Calculated properties

formula	case	method	remark	result
dissociation of adsorbed N(CH3)2 into adsorbed CH3NCH2 and H on the Al/Rh-terminated RhAl(110) surface	-	rev-vdW-DF2	this method missed its lab check	energy barrier for the surface reaction from the adsorbed initial state 0.59 eV
C2H6* → C2H5* + H* on Ru(10-15)	-	RPBE//rev-vdW-DF2	the reactant is unbound in this method, so this means little	energy barrier for the surface reaction from the adsorbed initial state 0.67 eV
reaction Rh(acac)3* → Rh(acac)2* + acac* on Rh(111) precovered with 3.8 NH per nm²	1.57 nm² cell, acac: acetylacetonate	r2SCAN+rVV10//rev-vdW-DF2	the same calculation in rev-vdW-DF2 missed its lab check on clean surfaces' barriers; the energy of spin polarization is rev-vdW-DF2's; only an estimate, as no saddle converged; the slab's lower magnetic state isn't used	energy barrier for the surface reaction from the adsorbed initial state 1.51 eV
surface reaction TaF4(a) → TaF3(a) + F(a) on the N termination of ε-TaN(10-11)	-	rev-vdW-DF2	this method missed its lab check	energy barrier for the surface reaction from the adsorbed initial state 0.46 eV
H abstraction from adsorbed SiH2OC(CH3)(CHC(CH3)(O)), giving SiHOC(CH3)(CHC(CH3)(O))* + H*, on Ir(211)	-	optB88-vdW//rev-vdW-DF2	the same calculation in rev-vdW-DF2 missed its lab check; a pose with a barely broken bond is lower; the saddle is mainly another motion than the bond's breaking	energy barrier for the surface reaction from the adsorbed initial state 0.25 eV
the reaction cyclo[C(CCH2)CCHCHCH]* → cyclo[C(CCH)CCHCHCH]* + H* on Ni/Si-terminated NiSi(111)	-	rev-vdW-DF2	this method missed its lab check	energy barrier for the surface reaction from the adsorbed initial state 1.07 eV
the reaction MoF6* → MoF5* + F* on Mo(110) precovered with 14.3 Zn per nm²	1.12 nm² cell	r2SCAN+rVV10//rev-vdW-DF2	the same calculation in rev-vdW-DF2 missed its lab check on clean surfaces' barriers; DFT didn't follow the whole path	energy barrier for the surface reaction from the adsorbed initial state 0.79 eV; saddle-point energy with respect to the gaseous reactant -1.58 eV
SiHBr* dissociation into SiBr* and H* on the Si-terminated C49-TiSi2(021) surface (a < c < b)	-	r2SCAN+rVV10//rev-vdW-DF2	the same calculation in rev-vdW-DF2 missed its lab check	energy barrier for the surface reaction from the adsorbed initial state 0.36 eV
reaction Al(CH3CH(CH2)CH3)2(CH3CH(CH3)O)* → Al(CH3CH(CH2)CH3)2* + CH3CH(CH3)O* on Al-terminated Al3Ti(110)	-	optB88-vdW//rev-vdW-DF2	the same calculation in rev-vdW-DF2 missed its lab check	energy barrier for the surface reaction from the adsorbed initial state 0.73 eV; saddle-point energy with respect to the gaseous reactant -1.38 eV
dissociation of adsorbed CHOH into HCO* and H* on Si-terminated TaSi2(10-12)	-	optB88-vdW//rev-vdW-DF2	the same calculation in rev-vdW-DF2 missed its lab check; the surface itself rearranges	energy barrier for the surface reaction from the adsorbed initial state 0.48 eV
reaction MoHCp2* → MoCp2* + H* on Si-terminated tetragonal MoSi2(112)	-	optB88-vdW//rev-vdW-DF2	the same calculation in rev-vdW-DF2 missed its lab check	energy barrier for the surface reaction from the adsorbed initial state 0.36 eV
the reaction SiCl3N(C(CH3)(NCH3))(CH3)* → SiCl2N(C(CH3)(NCH3))(CH3)* + Cl* on Si-terminated MnP-type RhSi(011) (axes b < a < c)	-	RPBE//rev-vdW-DF2	a lower, chelated state may have been missed; the saddle is mainly another motion than the bond's breaking; the reactant is unbound in this method, so this means little	energy barrier for the surface reaction from the adsorbed initial state 0.67 eV
dissociation of adsorbed COOH into CO2* and H* on Al-terminated Al3Ta(110)	-	optB88-vdW//rev-vdW-DF2	the same calculation in rev-vdW-DF2 missed its lab check; further bonds break past the saddle	energy barrier for the surface reaction from the adsorbed initial state 0.95 eV
elementary step *SiI3OC(CH3)(CHC(CH3)(O)) → *acac + *SiI3 over NiSi2(111) (Si-terminated)	acac: acetylacetonate	RPBE//rev-vdW-DF2	a lower, chelated state may have been missed; only an estimate, as no saddle converged	energy barrier for the surface reaction from the adsorbed initial state 0.98 eV
surface reaction cyclo[C(O)CH2CH2CHCHCH2CH2CH](ads) → cyclo[C(O)CH2CHCHCHCH2CH2CH](ads) + H(ads) on Cu(111)	-	rev-vdW-DF2	this method missed its lab check	energy barrier for the surface reaction from the adsorbed initial state 1.00 eV
dissociation of adsorbed CH3NHCH2 into adsorbed CH3NHCH and H on the Al/Co-terminated CoAl(110) surface	-	optB88-vdW//rev-vdW-DF2	the same calculation in rev-vdW-DF2 missed its lab check	energy barrier for the surface reaction from the adsorbed initial state 0.27 eV